First-principles data

ordered Cd0.8Zn0.2Se0.2Te0.8 (space group Cm), Al substituting for Cd (site 3 of 4), x_Al = 25%
functional: r2SCAN meta-GGA
a: 14.73 Å
b lattice parameter: 4.609 Å
c lattice constant: 10.93 Å
average distance from the dopant site to its 4 nearest neighbors: 2.686 Å
per-atom volume change ΔV/V0: -0.411 %